Calculated properties

r2SCAN ΔSCF on r2SCAN+rVV10 geometries gives a surface Ru atom (bonded to 9 Ru, and to C and Si of the adsorbate; 0.2 Å above the adsorbate-free surface's top heavy atom) beside reacted SiMe3(NHSiMe3) (split into C5H16NSi2 (on Ru) and CH3 (on Ru)) on bare Ru(0001) (coverage 0.99 per nm²) (remark: its lab check passed, but had no case like this; other products may be lower) a Ru 3d5/2 core-level binding energy (CLBE, Fermi-level reference, aligned to one measured peak) of 279.76 eV, a binding energy offset of the ruthenium 3d5/2 photoemission peak from the substrate's own peak of -0.23 eV, an initial-state contribution to the substrate-referenced ruthenium 3d5/2 binding-energy shift of -0.27 eV and a final-state relaxation term in BE(Ru 3d5/2) − BE(substrate Ru 3d5/2) of 0.04 eV.
r2SCAN ΔSCF on r2SCAN+rVV10 geometries gives a surface Ru atom (bonded to 6 Al and 4 Ru, and to As of the adsorbate; 0.1 Å above the adsorbate-free surface's top heavy atom) beside intact adsorbed AsH3 on pristine RuAl (110) facet (surface concentration Γ = 1.00 nm⁻²) (remark: its lab check passed, but had no case like this; its calibration, in a metal, may not carry over; at best metastable, as a reacted form is lower) a Ru 3d5/2 core-level binding energy (CLBE, Fermi-level reference, aligned to one measured peak) of 278.89 eV.